{"formula": "ZrCu2Ba2Se5", "sg": "C2/m", "xc": "r2SCAN meta-GGA", "crystallographic density D_x [g/cm3]": 5.86, "energy above the lowest-energy combination of other phases [meV/atom]": -11, "atomization energy per atom [eV/atom]": 4.54}
{"formula": "BiGa3Se2", "sg": "I4/mmm", "xc": "r²SCAN+rVV10", "crystallographic density D_x [g/cm3]": 7.12, "energy above the lowest-energy combination of other phases [meV/atom]": 221, "atomization energy per atom [eV/atom]": 3.07, "total DOS at the Fermi energy [per eV per atom]": 0.31}
{"formula": "Hf6Al2N", "sg": "Fm-3m", "xc": "r2SCAN meta-GGA", "crystallographic density D_x [g/cm3]": 11.33, "energy above the lowest-energy combination of other phases [meV/atom]": 108, "atomization energy per atom [eV/atom]": 6.17, "total DOS at the Fermi energy [per eV per atom]": 0.90}
{"formula": "Ag2PtS", "sg": "Cmcm", "xc": "r2SCAN meta-GGA", "crystallographic density D_x [g/cm3]": 10.44, "energy above the lowest-energy combination of other phases [meV/atom]": 121, "atomization energy per atom [eV/atom]": 3.73, "total DOS at the Fermi energy [per eV per atom]": 0.13}
{"formula": "InSiS3", "sg": "P-31m", "xc": "r²SCAN+rVV10", "crystallographic density D_x [g/cm3]": 3.64, "energy above the lowest-energy combination of other phases [meV/atom]": -1, "atomization energy per atom [eV/atom]": 4.06}
{"formula": "TaHfB4", "sg": "P6/mmm", "xc": "r2SCAN meta-GGA", "crystallographic density D_x [g/cm3]": 11.77, "energy above the lowest-energy combination of other phases [meV/atom]": 22, "atomization energy per atom [eV/atom]": 7.39, "total DOS at the Fermi energy [per eV per atom]": 0.21}
{"formula": "Sr11Sb10", "sg": "Immm", "xc": "r²SCAN+rVV10", "crystallographic density D_x [g/cm3]": 5.07, "energy above the lowest-energy combination of other phases [meV/atom]": 4, "atomization energy per atom [eV/atom]": 3.55, "total DOS at the Fermi energy [per eV per atom]": 0.15}
{"formula": "InAg3Ca4", "sg": "Pmm2", "xc": "r2SCAN meta-GGA", "crystallographic density D_x [g/cm3]": 4.50, "energy above the lowest-energy combination of other phases [meV/atom]": 27, "atomization energy per atom [eV/atom]": 2.77, "total DOS at the Fermi energy [per eV per atom]": 0.67}
{"formula": "Sn2Mg5K", "sg": "Immm", "xc": "r2SCAN meta-GGA", "crystallographic density D_x [g/cm3]": 3.02, "energy above the lowest-energy combination of other phases [meV/atom]": 29, "atomization energy per atom [eV/atom]": 2.17, "total DOS at the Fermi energy [per eV per atom]": 0.26}
{"formula": "Mo4Nb3Ti2", "sg": "I4/mmm", "xc": "r2SCAN meta-GGA", "crystallographic density D_x [g/cm3]": 8.52, "energy above the lowest-energy combination of other phases [meV/atom]": 48, "atomization energy per atom [eV/atom]": 5.76, "total DOS at the Fermi energy [per eV per atom]": 1.22}
{"formula": "Al2Ti5CN2", "sg": "R-3m", "xc": "r2SCAN meta-GGA", "crystallographic density D_x [g/cm3]": 4.38, "energy above the lowest-energy combination of other phases [meV/atom]": 21, "atomization energy per atom [eV/atom]": 6.00, "total DOS at the Fermi energy [per eV per atom]": 0.43}
{"formula": "Ga2Co3Ce", "sg": "P-62m", "xc": "r2SCAN meta-GGA", "crystallographic density D_x [g/cm3]": 8.26, "energy above the lowest-energy combination of other phases [meV/atom]": 66, "atomization energy per atom [eV/atom]": 4.27, "total DOS at the Fermi energy [per eV per atom]": 0.97}
{"formula": "Ti3Si", "sg": "Cmcm", "xc": "DFT (PBEsol)", "crystallographic density D_x [g/cm3]": 4.52, "energy above the lowest-energy combination of other phases [meV/atom]": 63, "total DOS at the Fermi energy [per eV per atom]": 1.10}
{"formula": "MoZrO4", "sg": "I41/amd", "xc": "r²SCAN+U+rVV10", "crystallographic density D_x [g/cm3]": 6.64, "energy above the lowest-energy combination of other phases [meV/atom]": 31}
{"formula": "GaBa", "sg": "R-3m", "xc": "r²SCAN+rVV10", "crystallographic density D_x [g/cm3]": 4.46, "energy above the lowest-energy combination of other phases [meV/atom]": 18, "atomization energy per atom [eV/atom]": 3.11, "total DOS at the Fermi energy [per eV per atom]": 0.31}
{"formula": "Au2U", "sg": "P6/mmm", "xc": "r2SCAN meta-GGA", "crystallographic density D_x [g/cm3]": 16.73, "energy above the lowest-energy combination of other phases [meV/atom]": -100, "atomization energy per atom [eV/atom]": 4.59, "total DOS at the Fermi energy [per eV per atom]": 0.39}